Calculated properties

clean GaAs(111)B-2×2, reaction Ga(C2H5)3(g) → Ga(C2H5)2* + C2H5* (dissociative adsorption) at two atoms of one trimer (bare As and bare As), 1.66 nm² cell by HSE06-D3(BJ)//r2SCAN+rVV10 (remark: r2SCAN+rVV10 missed its lab check on barriers) => activation barrier (from the adsorbed state) 1.44 eV, transition-state energy (relative to the separated reactants) 0.42 eV, overall barrier (largest rise from any state to a later one) 1.44 eV
AlN(10-10) surface terminated by one OH per top-layer Al and one H per top-layer N, reaction O-H* + SiH3(NiPr2) → O-SiH3* + HNiPr2 (first ligand exchange), 0.93 nm² cell by r2SCAN+rVV10 (remark: this method missed its lab check on barriers; the saddle may be that of another motion) => activation barrier (from the adsorbed state) 0.64 eV, transition-state energy (relative to the separated reactants) -0.03 eV, reverse barrier (from the adsorbed products) 1.43 eV, overall barrier (largest rise from any state to a later one, desorption included) 0.65 eV
dimerized Ge(100)-(2×1) with one terminal Ge-H bond per dimer atom, etch step (*Ge)2(*GeH)Ge(CH3) + H2O(g) → (*Ge)2Ge(CH3)(OH) + *GeH2 (H2O breaking the Ge-Ge dimer bond), 1.28 nm² cell by r2SCAN+rVV10 (remark: this method missed its lab check on barriers) => activation barrier (from the adsorbed state) 1.37 eV, transition-state energy (relative to the separated reactants) 1.15 eV, reverse barrier 1.08 eV, overall barrier (largest rise from any state to a later one) 1.37 eV
2×2 adatom structure of clean Si(111), reaction GeH3C4H9(g) → GeH2C4H9* + H* (dissociative adsorption; GeH2C4H9 goes to the Si adatom and H to the Si rest atom) at an adatom and the nearest rest atom (bare Si and bare Si), 1.54 nm² cell by r2SCAN+rVV10 (remark: this method missed its lab check on barriers; a barrierless path may exist; a lower path may exist) => activation barrier (from the adsorbed state) 0.77 eV, transition-state energy (relative to the separated reactants) 0.23 eV, reverse barrier 2.44 eV, overall barrier (largest rise from any state to a later one) 0.77 eV
unpassivated clean InN(11-20) surface, reaction C3H8(g) → CH(CH3)2* + H* (dissociative adsorption; CH(CH3)2 goes to the In atom and H to the N atom) at two bonded surface atoms (bare In and bare N), 1.40 nm² cell by RPBE//r2SCAN+rVV10 (remark: r2SCAN+rVV10 missed its lab check on barriers; the saddle covers only part of the step) => activation barrier (from the adsorbed state) 1.47 eV, transition-state energy (relative to the separated reactants) 1.71 eV
pristine monoclinic WO3(001), ligand transfer O* + Hacac → O-H* + acac*, which hands acac to a top W atom (originally bonded to 5 O), 1.08 nm² cell by rev-vdW-DF2//r2SCAN+rVV10 (remark: not checked against measurements; a higher saddle may lie on the way; a lower path may exist; its electronic state is in doubt; the saddle covers only part of the step; the saddle may be that of another motion) => activation barrier (from the adsorbed state) 3.64 eV, transition-state energy (relative to the separated reactants) 2.51 eV, overall barrier (largest rise from any state to a later one) 3.64 eV
otherwise clean GaAs(110), reaction H* + H* → H2(g) (recombinative desorption) at two bonded surface atoms (Ga-H and P-H), 1.35 nm² cell by ωB97M-V//r2SCAN+rVV10 (remark: r2SCAN+rVV10 missed its lab check on barriers; a higher saddle may lie on the way) => activation barrier 1.96 eV, reverse barrier (from the adsorbed products) 1.52 eV
hydroxylated anatase TiO2(001), with 4.7 terminal OH per nm², reaction OH* + HCOOH → O2CH* + H2O (surface group's replacement), 1.28 nm² cell by ωB97M-V//r2SCAN+rVV10 (remark: not checked against measurements; a higher saddle may lie on the way; the saddle covers only a later part of the step) => activation barrier (from the adsorbed state) 0.17 eV, transition-state energy (relative to the separated reactants) -0.61 eV, overall barrier (largest rise from any state to a later one, desorption included) 0.72 eV
α-quartz SiO2(10-10) with 7.6 × 10¹⁴ vicinal silanols cm⁻², etch step (*O)SiF3 + HF(g) + H2O(g) → *OH + H2O(g) + SiF4(g) (HF breaking the last Si-O back bond, with H2O as the proton's relay; once the site has reacted with 2 HF), 1.31 nm² cell by RPBE//r2SCAN+rVV10 (remark: r2SCAN+rVV10 missed its lab check on barriers; a higher saddle may lie on the way; a lower path may exist; the saddle covers only a later part of the step) => activation barrier (from the adsorbed state) 1.68 eV, transition-state energy (relative to the separated reactants) 1.13 eV
vitreous GeS2, reaction S-S + HCl → S-Cl + H-S of one molecule with one S-S bond, at the bond with the lowest transition state found by r2SCAN on r2SCAN+rVV10 geometries (remark: barely checked against measurements; a learned potential made the glass; probably about 0.2 eV too low, to judge by coupled cluster on molecules; the molecule may have easier ways to react; a higher saddle may lie on the way) => activation barrier (from the molecule's lowest state beside the bond) 1.24 eV
bare (111)-oriented bixbyite In2O3 surface, etch step (*Cl)2(*O)2(*OH)InCl → the surface without it + InCl3(g) (InCl3 leaving; once the site has reacted with 3 HCl), 1.78 nm² cell by RPBE//r2SCAN+rVV10 (remark: not checked against measurements; a higher saddle may lie on the way; it's only for a move to another site; other bonds change too; the saddle covers only part of the step; the saddle may be that of another motion) => activation barrier 0.41 eV, reverse barrier (from the adsorbed products) 1.29 eV, overall barrier (largest rise from any state to a later one, desorption included) 1.26 eV
ZrF4(-111) in the β phase, ligand transfer F* + B(CH3)3 → CH3* + BF(CH3)2, which hands CH3 to a top Zr atom (originally bonded to 6 F), 1.80 nm² cell by ωB97M-V//r2SCAN+rVV10 (remark: r2SCAN+rVV10 missed its lab check on barriers; a lower path may exist) => activation barrier (from the adsorbed state) 0.99 eV, transition-state energy (relative to the separated reactants) 0.63 eV, reverse barrier (from the adsorbed products) 0.28 eV, overall barrier (largest rise from any state to a later one, desorption included) 1.20 eV
clean GaN(000-1)-(2×2) with Ga adatoms, reaction NH2N(CH3)2(g) → NH2* + N(CH3)2* (dissociative adsorption; NH2 goes to the N rest atom and N(CH3)2 to the Ga adatom) at an adatom and the nearest rest atom (bare Ga and bare N), 1.05 nm² cell by r2SCAN+rVV10 (remark: this method missed its lab check on barriers) => activation barrier (from the adsorbed state) 1.54 eV, transition-state energy (relative to the separated reactants) -0.58 eV, reverse barrier 2.03 eV
bare Cu(111), reaction N2H4 → NH2* + NH2* (dissociative adsorption), 0.88 nm² cell by r2SCAN+rVV10 (remark: this method missed its lab check on barriers) => activation barrier (from the adsorbed state) 0.88 eV, transition-state energy (relative to the separated reactants) -0.11 eV, reverse barrier 2.00 eV, overall barrier (largest rise from any state to a later one) 0.88 eV
bare (0001) face of alpha-phase Al2O3, etch step Cl2(g) → Cl (on 1 Al) + Cl (on 1 O), with the surface's O-Al formed (Cl2 breaking its Cl-Cl bond), 1.37 nm² cell by rev-vdW-DF2//r2SCAN+rVV10 (remark: not checked against measurements) => activation barrier (from the start of the path) 0.41 eV, transition-state energy (relative to the separated reactants) -0.23 eV, reverse barrier 0.53 eV
(01-12) face of α-AlF3 after addition of one AlF3 formula unit, ligand transfer F* + Zn(CH3)2 → CH3* + ZnF(CH3), which hands CH3 to the added Al atom (originally bonded to 5 F), 1.92 nm² cell by HSE06-D3(BJ)//r2SCAN+rVV10 (remark: r2SCAN+rVV10 missed its lab check on barriers) => activation barrier (from the adsorbed state) 1.36 eV, transition-state energy (relative to the separated reactants) 0.44 eV, reverse barrier (from the adsorbed products) 1.26 eV
Si0.5Ge0.5(100)-(2×1):H (one H per dimer atom), etch step (*Ge)2(*SiH)Ge• + COF2(g) → (*Ge)2(*SiH)GeF + COF(g) (the dangling bond taking F from COF2), 1.22 nm² cell by HSE06-D3(BJ)//r2SCAN+rVV10 (remark: this method missed its lab check on barriers; one random arrangement of the alloy; semilocal DFT tends to lower or remove radicals' barriers) => activation barrier (from the adsorbed state) 1.46 eV, transition-state energy (relative to the separated reactants) 1.25 eV, reverse barrier (from the adsorbed products) 0.93 eV, overall barrier (largest rise from any state to a later one, desorption included) 1.46 eV
otherwise H-passivated 4H-SiC(000-1) surface with bilayer-high steps, reaction H(g) + CH3* → CH4(g) (abstraction by a radical) at a surface Si atom at a step's edge, a neighbouring Si bears H, 2.62 nm² cell by r2SCAN+rVV10 (remark: this method missed its lab check on barriers) => activation barrier (from the adsorbed state) 0.79 eV, transition-state energy (relative to the separated reactants) 0.70 eV, reverse barrier (from the adsorbed products) 1.97 eV, overall barrier (largest rise from any state to a later one, desorption included) 0.79 eV
vitreous ZrSiO4, reaction Si-O + H2 → Si-H + H-O of one molecule with one Si-O bond, at the bond with the lowest transition state found by PBE0-D3(BJ) on r2SCAN+rVV10 geometries (remark: barely checked against measurements; a learned potential made the glass; probably about 0.2 eV too low, to judge by coupled cluster on molecules; the search is unsure in glasses with a metal; the attacked bond doesn't fully break) => activation barrier (from the molecule's lowest state beside the bond) 1.35 eV
clean (110) surface of RuO2, etch step CH3Cl(g) → CH3 (on 1 Ru) + Cl (on 1 Ru) (CH3Cl breaking its C-Cl bond), 1.18 nm² cell by RPBE//r2SCAN+rVV10 (remark: not checked against measurements; its electronic state is in doubt; r2SCAN+rVV10's magnetism here may be an artefact) => activation barrier (from the adsorbed state) 1.46 eV, transition-state energy (relative to the separated reactants) 1.30 eV, reverse barrier 1.24 eV
β-Si3N4(0001) surface with 6.0 OH/nm² and 6.0 NH/nm², reaction O-H* + ZnEt2 → O-ZnEt* + C2H6 (first ligand exchange), 1.50 nm² cell by RPBE//r2SCAN+rVV10 (remark: r2SCAN+rVV10 missed its lab check on barriers) => activation barrier (from the adsorbed state) 0.57 eV, transition-state energy (relative to the separated reactants) 1.07 eV, reverse barrier (from the adsorbed products) 1.89 eV, overall barrier (largest rise from any state to a later one, desorption included) 1.07 eV
ScF3(100) (5-fold-coordinated site), ligand transfer F* + In(CH3)3 → CH3* + InF(CH3)2, which hands CH3 to a top Sc atom (originally bonded to 5 F), 1.62 nm² cell by ωB97M-V//r2SCAN+rVV10 (remark: r2SCAN+rVV10 missed its lab check on barriers; no saddle was found; the product has a lower form) => activation barrier (from the adsorbed state) 3.56 eV
clean InAs(001)-β2(2×4), reaction In(CH3)3(g) → In(CH3)2* + CH3* (dissociative adsorption) at the two atoms of one dimer (bare As and bare As), the dimer is a top one, 2.96 nm² cell by rev-vdW-DF2//r2SCAN+rVV10 (remark: r2SCAN+rVV10 missed its lab check on barriers; a barrierless path may exist) => activation barrier (from the adsorbed state) 1.01 eV, transition-state energy (relative to the separated reactants) 0.39 eV, reverse barrier 1.72 eV, overall barrier (largest rise from any state to a later one) 1.01 eV
pristine (110) facet of GaP, reaction SbH3(g) → SbH2* + H* (dissociative adsorption; SbH2 goes to the Ga atom and H to the P atom) at two bonded surface atoms (bare Ga and bare P), 1.25 nm² cell by r2SCAN+rVV10 (remark: this method missed its lab check on barriers) => activation barrier (from the adsorbed state) 1.03 eV, transition-state energy (relative to the separated reactants) 0.30 eV, reverse barrier 1.44 eV
vitreous Ga2O3, reaction Ga-O + NH3 → Ga-NH2 + H-O of one molecule with one Ga-O bond, at one 1.84 Å bond picked as typical, with the attacked Ga bonded to 4 O, and the leaving O to 3 Ga at angles of 114° and 114° to the bond by rev-vdW-DF2 on r2SCAN+rVV10 geometries (remark: barely checked against measurements; a learned potential made the glass; other bonds change too; probably about 0.2 eV too low, to judge by coupled cluster on molecules; the search is unsure in glasses with a metal; includes the molecule's move from another atom, where it may react more easily; the attacked bond doesn't fully break) => activation barrier (from the molecule's lowest state beside the bond) 2.34 eV
bare Ta(110), reaction MoCl4* → MoCl3* + Cl* (further dissociation; following MoCl5 → MoCl4* + Cl*; the grafted Mo is bonded to four Ta of the surface), 1.23 nm² cell by r2SCAN+rVV10 (remark: not checked against measurements; a lower path may exist; the starting surface has a lower form) => activation barrier 0.12 eV
vitreous Hf2Si2O5N2, reaction Si-O + H2 → Si-H + H-O of one molecule with one Si-O bond, at one 1.61 Å bond picked for a low transition state, with the attacked Si bonded to 3 O and 1 N, and the leaving O to 1 Si and 1 Hf at an angle of 97° to the bond by r2SCAN on r2SCAN+rVV10 geometries (remark: barely checked against measurements; a learned potential made the glass; other bonds change too; probably about 0.2 eV too low, to judge by coupled cluster on molecules; the search is unsure in glasses with a metal; includes the molecule's move from another atom, where it may react more easily; the attacked bond doesn't fully break; a higher saddle may lie on the way) => activation barrier (from the molecule's lowest state beside the bond) 0.83 eV
clean Si(001)-2×1 with a single As atom immediately beneath the site, reaction SiH2Cl2(g) → SiHCl2* + H* (dissociative adsorption) at the two atoms of one dimer (bare Si and bare Si), 2.36 nm² cell by rev-vdW-DF2//r2SCAN+rVV10 (remark: r2SCAN+rVV10 missed its lab check on barriers) => activation barrier (from the adsorbed state) 0.37 eV, overall barrier (largest rise from any state to a later one) 0.37 eV
pristine (110) facet of AlAs, reaction PH2C(CH3)3(g) → PHC(CH3)3* + H* (dissociative adsorption; PHC(CH3)3 goes to the Al atom and H to the As atom) at two bonded surface atoms (bare Al and bare As), 1.36 nm² cell by RPBE//r2SCAN+rVV10 (remark: r2SCAN+rVV10 missed its lab check on barriers) => activation barrier (from the adsorbed state) 1.41 eV, transition-state energy (relative to the separated reactants) 0.91 eV, reverse barrier 0.61 eV
unpassivated clean GaSb(110) surface, reaction Te (adatom) + Sb (top layer) → Te (top layer) + Sb (adatom) (an adatom's exchange into the top layer), 1.58 nm² cell by rev-vdW-DF2//r2SCAN+rVV10 (remark: not checked against measurements) => activation barrier 0.66 eV, reverse barrier 0.99 eV
fluorinated monoclinic ZrO2(-111) surface at a F coverage of 18.0 nm⁻², ligand transfer F* + SiCl3(CH3) → Cl* + SiFCl2(CH3), which hands Cl to a top Zr atom (originally bonded to 5 F and 3 O), 1.33 nm² cell by rev-vdW-DF2//r2SCAN+rVV10 (remark: r2SCAN+rVV10 missed its lab check on barriers; a higher saddle may lie on the way; the starting site has a lower form; the surface is metastable, as it has a lower form) => activation barrier (from the adsorbed state) 0.95 eV, transition-state energy (relative to the separated reactants) 0.55 eV, reverse barrier (from the adsorbed products) 0.54 eV, overall barrier (largest rise from any state to a later one, desorption included) 0.95 eV